DFT results

| crystal | symmetry | case | functional | ¹⁷O isotropic hyperfine coupling constant [MHz] | uniaxial hyperfine constant b of the oxygen-17 nucleus (A∥ = a + 2b) [MHz] | ¹⁷O quadrupole coupling constant [MHz] | EFG asymmetry parameter η | net unpaired spin inside the atomic Voronoi polyhedron [electrons] | site-projected net spin of s character (PAW sphere) [electrons] |
|---|---|---|---|---|---|---|---|---|---|
| monoclinic ZrO2 | P21/c | Mg on Zr's site next to a vacancy of O, charge -1, spin 1/2, on the O site with 3 Zr at a mean 2.09 Å, about C1 symmetry, nucleus: O with 4 Zr at 2.16 to 2.28 Å, 2.23 Å from the atom with the most spin | HSE06 hybrid DFT | -6.97 | -1.49 | -0.60 | 0.89 | 0.011 | 0.001 |